BEEF-vdW on rescaled rev-vdW-DF2 geometries predicts that P_Si in Mo<sub>3</sub>Si(110) (Si-terminated, top-plane site) (remark: the same calculation in rev-vdW-DF2 missed its lab check on pure metals) has an E<sub>form</sub>(P_Si) with respect to PH<sub>3</sub>(g) − 3/2 H<sub>2</sub>(g) and solid Si of -1.02 eV and an energy change on moving the impurity to this site from an equivalent site 3.2 Å below the surface of -1.43 eV.
r²SCAN+rVV10//rev-vdW-DF2 predicts that the (211) surface plane of tetragonal molybdenum disilicide (I4/mmm) (outer planes as cut: Si/Mo/Si/Si at depths of 0.0/0.5/0.9/1.4 Å, axes: 3.2 × 3.2 × 7.9 Å) (remark: not checked against measurements) has a surface energy σ of 2.68 J m⁻².
hybrid DFT (HSE06) gives N on O's site with added F near the interface of amorphous SiO2 on amorphous InGaZnO4 (model 2) (3.5 Å into the amorphous InGaZnO4 from interface 1) (remark: one site in one model; the glass itself may hold the carrier; includes a wider rearrangement of the stack; this method missed its lab check) a +1/-2 trap level above the valence band edge of amorphous InGaZnO<sub>4</sub> of 2.20 eV.
hybrid DFT (HSE06) gives Rh on Zr's site in monoclinic ZrO2 (P21/c) (in its lowest form at each charge) (remark: not checked against measurements) a V<sub>rel</sub> (q = 0) of -2.3 Å^3.
rev-vdW-DF2//r²SCAN+rVV10 predicts that aniline adsorbed on β-Si3N4(0001) with 6.0 NH2 and 6.0 NH per nm² (non-dissociative adsorption, θ = 0.67 nm⁻²) (remark: not checked against measurements) has a ΔE<sub>ads</sub> (negative means binding) of -0.58 eV.
rev-vdW-DF2//r²SCAN+rVV10 predicts that HfCl<sub>4</sub> on fluorinated wurtzite ZnO(0001) (5.6 bridging F/nm²) (non-dissociative adsorption, θ = 0.92 nm⁻²) (remark: not checked against measurements; the slab has an unscreened polarization field; a bond of the surface opens) has a ΔE<sub>ads</sub> (negative means binding) of -2.52 eV.
ωB97M-V//ωB97X-D3(BJ) gives gaseous Ru(allyl)I⁻ (anion of: (allyl)iodoruthenium) a ground-state 2S + 1 value of 2.
ωB97X-D3(BJ) predicts that the reactant complex of the gas-phase abstraction Si(CH3)3(N(CH3)2) + OH → Si(CH2)(CH3)2(N(CH3)2) + H2O (doublet spin state) has a S<sub>rel</sub> (298 K, 1 bar, separated reactants as zero) of -127.6 J/(mol K), an additional inter-reactant N–O bond distance of 2.21 Å, a Mayer bond order of the additional N–O bond between the two reactants of 0.33, a net Hirshfeld charge on the first reactant moiety of 0.16 e and a fragment spin population of reactant 1 of 0.31.
rev-vdW-DF2 predicts that a 4-layer stack of BN in Ab Bc Ca Ab stacking (site order: bottom to top, uppercase = anion) (remark: not checked against measurements) has a valence-band maximum (VBM) vs. vacuum above the slab of -5.622 eV and a conduction band minimum relative to the top vacuum level of -1.593 eV.
rev-vdW-DF2 predicts that the step in which adsorbed Ti(NH<sub>2</sub>)F<sub>4</sub> and adsorbed H react to give adsorbed Ti(NH<sub>2</sub>)F<sub>3</sub> and adsorbed HF on N/Ti-terminated TiN(100) (remark: this method missed its lab check; a reactant or product has no intact minimum) has a transition-state energy relative to the separately adsorbed reactants of 1.56 eV.
B2GP-PLYP-D3(BJ)//ωB97X-D3(BJ) predicts that gaseous GaFI2 (name: fluorodiiodogallium) (remark: not checked against measurements) has an IP_ad of 9.80 eV and an adiabatic EA of 1.97 eV.
RPBE//rev-vdW-DF2 predicts that the reaction Cu(hfac)2* → Cu(CF3C(O)CC(CF3)O)(hfac)* + H* on Al-terminated θ-CuAl2(001) precovered with 3.8 CH3 per nm² (1.83 nm² cell, hfac: hexafluoroacetylacetonate) (remark: the surface itself rearranges; the search may have missed a lower arrangement of the layer) has an apparent activation energy relative to the gas-phase reactant of 1.26 eV.
RPBE + defect scattering theory gives a Cl substitutional on Ru in Ru₂Si (Pnma, #62) (4c Ru position, closest atom Si at 2.45 Å) (remark: not checked against measurements) an average residual resistivity per at.% over crystal directions, dilute limit of 44.9 μΩ cm per at.%.
ωB97M-V//r²SCAN+rVV10 gives the reaction Al* + 3 F* + 2 HNMe2(g) → Al vacancy + AlF(NMe2)2(g) + 2 HF(g) at a top Al atom (originally bonded to 5 F) on α-AlF3(01-12) at its fivefold site (1.92 nm² cell) (remark: r2SCAN+rVV10 missed its lab check on which materials etch) an energy change of the overall reaction per etched atom of 7.42 eV.
hybrid DFT (HSE06) gives cadmium-doped wurtzite ZnO (8.33% of cation sites) (no applied stress, one SQS realization with cell contents Zn<sub>44</sub>Cd<sub>4</sub>O<sub>48</sub>, uniformly poled (one domain)) (remark: not checked against measurements) a 33 component of the piezoelectric stress tensor e of 1.19 C/m2, a 31 component of the piezoelectric stress tensor e of -0.57 C/m2, a 15 component of the piezoelectric stress tensor e of -0.44 C/m2 and an effective piezoelectric stress coefficient e<sub>31</sub>,f of a clamped film of -1.17 C/m2.
ωB97M-V/C-PCM//B3LYP-D4 gives the aqueous cleavage of the Si-Ge bond of SiH2(GeH3)-GeH3 (a cluster model of SiGe) by water (helped by HF) (3 further explicit waters, etchant at 1 mol/L, direct path with no adduct) (remark: this method missed its lab check) a G(reactant complex) − G(separated reactants) at 25 °C of 41.4 kJ mol⁻¹, a G<sub>rel</sub>(TS1) for Si-O formation, Si-Ge scission and H transfer (T = 25 °C, separated reactants = 0) of 136.2 kJ mol⁻¹, a G(intermediate) − G(separated reactants) at 25 °C (bond broken, new group on the center) of 128.9 kJ mol⁻¹, a Gibbs energy ΔG at 25 °C of transition state 2 (4 hydrogen transfers) referenced to infinitely separated reactants of 128.1 kJ mol⁻¹ and a G(product complex) − G(separated reactants) at 25 °C of -15.5 kJ mol⁻¹.